First-principles data

We ran LC-ωPBE-D3(BJ)/SMD//B3LYP-D4 on the aqueous cleavage of the Si-H bond of Si(SiH3)(OH)2-H (a cluster model of silicon) by F⁻ with NH4⁺ (3 further explicit waters, etchant at 1 mol/L, its parts already together, associative path) (remark: this method missed its lab check) and found that its Gibbs energy of the reactant complex relative to the separated reactants (25 °C) is 15.1 kJ/mol, its Gibbs energy of the first transition state relative to the separated reactants (Si-F forms, 25 °C) is 34.6 kJ/mol, its Gibbs energy of the intermediate relative to the separated reactants (adduct, 25 °C) is 29.1 kJ/mol, its Gibbs energy of the second transition state relative to the separated reactants (Si-H breaks and H transfer, 25 °C) is 72.1 kJ/mol and its Gibbs energy of the product complex relative to the separated reactants (25 °C) is -56.6 kJ/mol.